Q: What does RPBE give for the bcc Mo(110)/Mo(110) interface with 7.1 × 10¹⁴ O atoms/cm² between the two sides (sequence from the lowest layer up, close-packed atomic rows parallel to each other) (remark: the same calculation in r2SCAN missed its lab check; an idealized interface; a lower structure may exist)?
A: The work of separation (at the weakest cut) is 2.42 J/m².

Task: estimate the ωB97M(2)//PBE0-D3(BJ) result for the gas-phase reaction VI2 → VI + I.
Answer: bond dissociation enthalpy at 298 K 329.0 kJ/mol

Task: estimate the HSE06 result for Si<sub>Hf</sub>–O<sub>i</sub> in monoclinic hafnia (q = +1, S = 1/2, approximately C1 symmetry).
Answer: net spin on all the Hf atoms 0.00 electrons, net spin on all the O atoms 1.01 electrons and net spin on all the Si atoms -0.01 electrons

Task: estimate the CCSD(T)//ωB97X-D3(BJ) result for the gas-phase dissociative ionization e⁻ + TeCl(NHMe) → Te(NHMe) + Cl⁺ + 2 e⁻ (remark: not checked against measurements).
Answer: thermochemical threshold energy at 0 K 15.66 eV

Task: estimate the HSE06-D3//r²SCAN+rVV10 result for HCHO adsorbed on bare α-Al2O3(0001) (coverage 0.73 per nm², intact).
Answer: adsorption energy (negative if bound) -1.71 eV

Task: estimate the r²SCAN + a wind-force scattering model result for the exchange of a host Si atom with a neighboring Si vacancy in hexagonal NbSi<sub>2</sub> (niobium disilicide) (space group P6<sub>2</sub>22, no. 180) (jump distance 2.84 Å, fractional displacement (0.32, -0.37, 0)) (remark: this method missed its lab check; the calculated sign isn't robust; its sign is often wrong in transition metals).
Answer: electron-wind coefficient K, the wind's effective charge times the resistivity (negative if pushed along the electron flow) (current along the jump) -27 μΩ cm

Q: What does B2GP-PLYP-D3(BJ)//ωB97X-D3(BJ) give for the gas-phase ion-pair formation e⁻ + ZrCl3(NCO) → ZrCl3⁺ + NCO⁻ + e⁻ (remark: not checked against measurements)?
A: The thermochemical threshold energy at 0 K is 9.44 eV.

Q: What does transition-state theory on r²SCAN+rVV10 (no better than guessing on published processes) give for the initial uptake of RuO4 after the inhibitor 1-hexyne (100 Pa; a layer with a one-molecule gap in each cell wherever it stays) on adsorbate-free Cu(111) against model SiOCH (methylated a-SiO<sub>2</sub>, 2.8 Si-bound CH<sub>3</sub> and 1.4 OH per square nanometre) (precursor pressure of 10 Pa) (remark: this method missed its lab check on sticking probabilities; first steps on ideal surfaces, not a film's selectivity; one patch of a glass that a learned potential made; the slab may have a lower form; this approach missed its lab check on selectivity; uptake on Cu(111) may be too high; uptake on SiOCH may be too low)?
A: The log10 of the uptake rate on Cu(111) over that on SiOCH (250 °C) is 11.5 and the log10 of the uptake rate on Cu(111) over that on SiOCH (350 °C) is 10.2.